| Crystal | Symmetry | Case | Method | Result |
|---|---|---|---|---|
| trigonal Al3PAsSb | P3m1, no. 156 | uniaxially strained by -1% along [11-20] | PBE | cell length a 4.112 Å; length of lattice vector c 10.13 Å; density ρ 3.478 g/cm3; average nearest-neighbor distance 2.469 Å; shortest Sb–neighbor distance in the first coordination shell 2.597 Å; longest Sb bond length in the first coordination shell 2.677 Å |
| B2 CuZr | - | - | PBE | DOS within ~0.2 eV of EF 1.418 states/eV per atom; mean Fermi velocity ⟨vF⟩ 2.830 10⁵ m/s |